First-principles data

aminated monoclinic HfO2(001), with 3.8 bridging NH2 and 3.8 bridging OH per nm², surface Hf atom (bonded to 6 O; 1.7 Å below the adsorbate-free surface's top heavy atom) beside adsorbed atomic O, coverage 0.95 per nm² by HSE06 ΔSCF on r2SCAN+rVV10 geometries (remark: its lab check passed, but had no case like this; the surface is metastable, as it has a lower form; its calibration, in a metal, may not carry over; at best metastable, as a reacted form is lower; a bond of the surface opens; less sure for a transition metal in a compound) => Hf 4f7/2 binding energy (referenced to the vacuum level of the adsorbate-free surface, calibrated to one measured line) 20.90 eV